r²SCAN+rVV10 gives a regular Si–O bond near the m-HfO2(001)/a-SiO2 interface (0.6 Å into the amorphous SiO2 from interface 1, total charge 0, reaction: Si-O + HF → Si-F + H-O) (remark: one path at one site in one model; the bonds that change differ from those named; an end point may not be fully relaxed; not checked against measurements) a relative energy of the initial state (zero: separated neutral site and HF gas molecule) of -0.58 eV and an ETS − E(site⁰) − E(HF, gas) of 1.01 eV.